Computed values

When a nanosheet of monoclinic ordered W0.5Mo0.5Se2 (C2/m) (2L) is calculated with LDA, the EA is 4.1 eV.